Calculated properties

We ran DFT (r2SCAN) on Sr4Ca2P3At3 [C2/m] and found that its one-third of the trace of the high-frequency dielectric tensor is 5.471 and its isotropically averaged refractive index n(λ → ∞) is 2.339.